Computed values

r2SCAN+rVV10 gives the added Co atom (originally bonded to 4 Cl) carrying 2 CH3CN on CoCl2(10-14) carrying one additional CoCl2 formula unit (cell area 1.49 nm²) a Bader charge of the Co atom of 1.30 e, a total Bader charge of the ligands of 0.10 e, an outward displacement of the Co atom of 0.73 Å, a length of the Co atom's shortest bond to the surface of 2.35 Å and a number of the Co atom's remaining bonds to the surface of 3. r2SCAN+rVV10 predicts that a Co_{Zn} center in tetragonal ordered Mg0.5Zn0.5Se (P-4m2, no. 115) (ordered alloy) has a Bader charge of the Co atom (defect charge +1) of 0.92 e, a Bader charge of the Co atom (defect charge 0) of 0.86 e and a Bader charge of the Co atom (defect charge -1) of 0.54 e.